Simulation summary

DFT-r2SCAN predicts that hexagonal Y2RuFe3 in #194 has a DOS within ~0.4 eV of E_F of 0.796 states/eV per atom, a spin polarisation of the electronic states near the Fermi level of -44.83 % and a maximum spin magnetic moment on a single atom of 2.771 μB.
DFT-PBEsol predicts that a (110) slab of tetragonal MnFeAl in #129 (7.9 Å film) has a DOS within ~0.2 eV of E_F of 0.795 states/eV per atom, a spin polarisation of the electronic states near the Fermi level of 15.79 % and a maximum spin magnetic moment on a single atom of 2.134 μB.
PBEsol+SOC gives Cu substituting for Ca in Li2CaMgCl6 in R3 (1 in 4) a net magnetic moment of the simulation cell (spin only) of 0.996 μB, a maximum spin magnetic moment on a single atom of 0.524 μB and a magnitude of the largest atomic orbital magnetic moment of 0.077 μB.
MS-B86bl predicts that substitutional As on the S site (site 2 of 7) in trigonal TiSn3S7Te in #156 (1 in 21) has a DOS within ~0.4 eV of E_F of 0.306 states/eV per atom.
DFT-PBEsol predicts that monoclinic Ti3Rh2Pt2 in #12 has a wavenumber of the lowest-lying optical phonon at the Brillouin zone centre (negative if imaginary) of 97.23 cm-1.
DFT-HSE06 predicts that a neutral vacant Zn site in rhombohedral Cs4ZnAs2 in #166 (28-atom cell, from the pure elements) (remark: doubtful: it includes the strain energy of another functional's geometry) has a formation enthalpy of 1.7 eV.
DFT-HSE06 predicts that a (100) slab of monoclinic In3Ga2As5 in #5 (14.0 Å film) has a calculated E_g^dir of 1.439 eV.
DFT-PBEsol predicts that TbNiSb2 in P4/nmm has a V/N of 21 Å3/atom.